[r²SCAN-D4/SMD//B3LYP-D4] aqueous cleavage of the Hf-O bond of Hf(OH)3-OTi(OH)3 (a cluster model of doped or mixed HfO2) by HF2⁻, 3 further explicit waters, etchant at 1 mol/L, a path on which the metal first binds the new group (remark: this method missed its lab check; includes the metal's uptake of water; the metal may hold too few waters; forms with a further bridge, which can be much lower, were left out): relative Gibbs energy of TS4 (Hf-O bond breaking, 25 °C, separated reactants set to zero) = -61.0 kJ mol⁻¹, ΔGPC relative to isolated reactants (T = 25 °C) = -90.9 kJ mol⁻¹
[PBEsol ΔSCF on r²SCAN+rVV10 geometries] pristine α-Al2O3(0001), surface Al atom (bonded to 3 O, and to C of the adsorbate; 0.4 Å above the adsorbate-free surface's top heavy atom) beside intact adsorbed ZnEt2, coverage 0.73 per nm² (remark: its lab check passed, but had no case like this; its calibration, in a metal, may not carry over; at best metastable, as a reacted form is lower): Al 2p3/2 BE (vs. E_vac of the adsorbate-free surface, one-point calibration to experiment) = 78.47 eV
[PBE0-D3(BJ) on r²SCAN+rVV10 geometries] amorphous Zr2Al2O7, reaction Al-O + NH3 → Al-NH2 + H-O of one molecule with one Al-O bond, at one 1.79 Å bond picked for a low product, with the attacked Al bonded to 4 O, and the leaving O to 2 Al and 1 Zr at angles of 112° and 135° to the bond (remark: barely checked against measurements; a learned potential made the glass; other bonds change too; probably about 0.2 eV too low, to judge by coupled cluster on molecules; the search is unsure in glasses with a metal; includes the molecule's move from another atom, where it may react more easily; the attacked bond doesn't fully break): E_act with respect to the molecule's most favorable state next to the bond = 0.92 eV
[TASK] N vacancy near the interface of a Si3N4 layer on the polar faces of Al0.25Ga0.75N, 4.0 Å into the amorphous Si3N4 from interface 2, the N face, (000-1), of Al0.25Ga0.75N against Si3N4, at a site bonded to 3 Si (remark: one site in one model; a metastable level in HSE06; the defect moves or rebonds away from this site; the same calculation in HSE06 missed its lab check): defect transition level (0/-1) above EV of Al0.25Ga0.75N = 2.29 eV
[ωB97M-V//ωB97X-D3(BJ)] gaseous ZrI4, name: zirconium tetraiodide (remark: not checked against measurements): adiabatic IP = 9.30 eV, adiabatic electron affinity (EA_a) = 2.31 eV
[transition-state theory on r²SCAN+rVV10] Ru(0001) (clean surface), reaction HfCl4 → HfCl3* + Cl* at a full inhibitor layer of benzaldehyde (bound by benzaldehyde → C7H5O* + ½ H2; 2.5 per nm²), 1.57 nm² cell, gas at 10 Pa (remark: not checked against measurements; the inhibitors move aside, over an unknown barrier; with estimated vibrations): log10(ν / s⁻¹) of the reaction out of the adsorbed state at 250 °C = 13.1, decadic logarithm of the rate coefficient in s⁻¹ for reaction out of the adsorbed state at 250 °C = -0.3
[r2SCAN] a-GaZnO (Ga:Zn = 5:1), Ga atom (bonded to 5 O; 3.34 Å from the defect) at an O vacancy holding one H (charge +1; as H on metal; the missing O was bonded to 3 Ga; nearest metals Ga at 1.8 Å, Ga at 2.2 Å, Ga at 2.4 Å, Ga at 3.3 Å and Ga at 3.5 Å) (remark: such values missed their lab check; a learned potential made the glass; the sign means little, as η is near 1): gallium-71 quadrupolar coupling C_Q = 8.9 MHz, EFG tensor asymmetry = 0.93
[HSE06 ΔSCF on r²SCAN+rVV10 geometries] amorphous HfO2 with 6.7 OH per nm², F atom (bonded to 2 Hf of the surface) of reacted F2 (split into 2 × F (on Hf)), coverage 0.84 per nm² (remark: its lab check passed, but had no case like this; one small patch, and a learned potential made the glass; other products may be lower): F 1s BE (vs. E_vac of the adsorbate-free surface, one-point calibration to experiment) = 689.33 eV
[PBE0-D3(BJ)] the gas-phase reaction Pt(Me-amd)2 + H2O → Pt(OH)(Me-amd) + HMe-amd, Me-amd: N,N'-dimethylacetamidinato (remark: not checked against measurements): heat of reaction at 298 K (ΔH, negative if exothermic) = 151.4 kJ mol⁻¹, reaction entropy at 298 K and 1 bar = 44 J/(mol K)
[r2SCAN] antipolar Pbca-Hf0.5Zr0.5O2 with 12.5% of the host cations replaced by aluminum and 12.5% by tantalum, stress-free, one quasi-random Hf12Zr12Al4Ta4O64 cell (remark: not checked against measurements): shortest axis of the pseudocubic unit cell = 4.956 angstrom, bpc (apc ≤ bpc ≤ cpc) = 5.035 angstrom, longest pseudocubic lattice constant = 5.190 angstrom
[HSE06 on r²SCAN+rVV10 geometries] titanium-doped HfO2 in the polar Pca2_1 phase, Ti on 3.12% of cation sites, stress-free, one quasi-random Hf31TiO64 cell, uniform polarization reversal through the tetragonal structure: calculated bandgap (at the transition state) = 5.09 eV
[r²SCAN+rVV10] hydroxylated monoclinic ZrO2(-111) facet bearing 4.5 bridging OH groups per square nanometer, (1-ethyl-1,4-cyclohexadiene)(ethylbenzene)ruthenium adsorbed, 1.33 nm² cell (remark: not checked against measurements): molecular adsorption energy, E(surface + molecule) − E(surface) − E(molecule) = -1.13 eV
[r²SCAN+rVV10] a free-standing (001) film of 6 cation layers cut from β (C2/m) Ga2O3, indexed on a 12.2 × 3.0 × 5.8 Å cell, 2×1 cell, with 4 HF taken up on each face per 37 Å² cell (remark: not checked against measurements): ⟨d_bond⟩ in cation layer 1 from the surface (both faces averaged) = 1.912 angstrom, ⟨d_bond⟩ in cation layer 2 from the surface (both faces averaged) = 1.930 angstrom, ⟨d_bond⟩ in cation layer 3 from the surface (both faces averaged) = 1.930 angstrom
[r²SCAN + Landauer transport] Ta solute at the Rh Σ5(210)[001] STGB (fcc), substituting for Rh, 1.24 solute atoms per nm² (remark: this method missed its lab check on pure metals' clean boundaries; may not be converged): solute-induced increase in specific grain boundary resistance = 0.060 fΩ m², RA = 0.368 fΩ m², mean electron reflectance = 46.5 %, Landauer G/A = 1.262 ×10¹⁵ S/m²
[LAK on r²SCAN geometries] amorphous In-Ga-Zn oxide (In:Ga:Zn = 4:2:3), O atom (bonded to 1 Ga and 2 Zn; 2.40 Å from the defect) at interstitial H (charge -1; as a hydroxyl; nearest metals Zn at 2.4 Å, Zn at 2.4 Å, Ga at 2.5 Å, Zn at 2.6 Å and Ga at 2.8 Å) (remark: such values missed their lab check; a learned potential made the glass; it may ionize in a larger cell; metals trap two of the electrons, and in HSE06 such forms are almost never as stable as charge +1): ¹⁷O QCC (C_Q) = 5.51 MHz
[transition-state theory on HSE06-D3(BJ)//r²SCAN+rVV10] amorphous SiO2 with 4.1 OH per nm², reaction [C4H9O3P]H* + Mo(NtBu)2(NMe2)2 → [C4H9O3P]Mo(NtBu)2(NMe2)* + HNMe2 (Mo(NtBu)2(NMe2)2 = bis(tert-butylimido)bis(dimethylamido)molybdenum) at a full inhibitor layer of butylphosphonic acid (bound by BuPO3H2 + OH* → PC4H10O3* + H2O; 3.4 per nm²), less one molecule per cell,, 1.45 nm² cell, gas at 10 Pa (remark: not checked against measurements; a chelated product may be lower; a lower path may exist; from a constrained structure, not a true saddle; one patch of a glass that a learned potential made; the slab has a lower form; the top may be a constrained point on the way into the layer; with estimated vibrations): log10 of the net rate per site in s⁻¹ at 150 °C, for this reaction in the absence of competing ones = -1.4, log10 of the net rate per site in s⁻¹ at 250 °C, for this reaction in the absence of competing ones = -2.7, log10 of the net rate per site in s⁻¹ at 350 °C, for this reaction in the absence of competing ones = -3.5
[CCSD(T)//ωB97X-D3(BJ)] the gas-phase ion-pair formation e⁻ + SiFCl3 → SiCl3⁺ + F⁻ + e⁻ (remark: not checked against measurements): thermochemical onset at 0 K = 11.16 eV
[r²SCAN+rVV10] layered hexagonal (held flat) Al0.83Sc0.17N with O on 12.5% of the anion sites and compensating vacancies on 4.17% of the cation sites, stress-free, one quasi-random Al38Sc8N42O6 cell: effective coordination of Al atoms = 4.6, average length of bonds to Al = 1.947 angstrom, effective coordination of Sc atoms = 4.9, average length of bonds to Sc = 2.089 angstrom, effective coordination of N atoms = 4.5, average length of bonds to N = 1.970 angstrom
[harmonic transition-state theory on RPBE//rev-vdW-DF2] CH3CH2CH3(a) → CH3CH2CH2(a) + H(a) on the Al-terminated (110) face of Al3Ti: lg(k_rev/s⁻¹) at 300 °C, site-normalised, unit coverages = 4.0, log10 of the reactive sticking probability at 300 °C = -19.7
[RPBE] a Si dangling bond (backed by two O and one Si) near the interface of SiO2 on Si(001) (model 2), 0.9 Å into the amorphous SiO2 from interface 1, total charge 0, reaction: Si-H + HF → Si-F + H2 (remark: one path at one site in one model; not checked against measurements): energy of the transition state with respect to a lone neutral passivated site and a free HF molecule = 1.61 eV, final-state energy relative to the isolated neutral passivated site and gas-phase HF = -1.03 eV, reaction energy for infinitely separated reactants and products = -1.17 eV
[ωB97X-V] MoI4 + Si2H6 → MoHI3 + SiH3SiH2I TS (ligand exchange, gas phase), triplet path: length of the breaking Mo–I bond = 2.84 angstrom, order of the breaking molybdenum-iodine bond from Mayer analysis = 0.74, length of the breaking Si–H bond = 1.66 angstrom, order of the breaking silicon-hydrogen bond from Mayer analysis = 0.46, forming Mo–H bond length = 1.79 angstrom, Mayer bond order of the incipient Mo···H bond = 0.44
[rev-vdW-DF2] dicobalt hexacarbonyl tert-butylacetylene adsorbed on TiN(111), with a full layer of O in the places of the next N, coverage 0.68 per nm², intact (remark: not checked against measurements; an idealized termination): adsorption energy, negative when adsorption is favourable = -0.68 eV
[HSE06 on r²SCAN geometries] a-InGaZnO4 at a low density of 5.24 g/cm³, O atom (bonded to 1 In, 1 Ga and 2 Zn; 2.61 Å from the defect) at an O vacancy holding one H (charge -1; as H on metal; the missing O was bonded to 2 Ga and 1 Zn; nearest metals Ga at 1.4 Å, Ga at 1.4 Å, Zn at 1.9 Å, Ga at 3.8 Å and In at 3.8 Å) (remark: such values missed their lab check; a learned potential made the glass; metals trap two of the electrons, and in HSE06 such forms are almost never as stable as charge +1): ¹⁷O QCC (C_Q) = 2.57 MHz
[r²SCAN-D4//ωB97X-D3(BJ)] gas-phase reaction SiH2Cl2 + HI → SiH2ClI + HCl (remark: the same calculation in ωB97M-V missed its lab check on activation energies): Δ‡H at 298 K (singlet PES, referenced to separated reactants) = 137.3 kJ mol⁻¹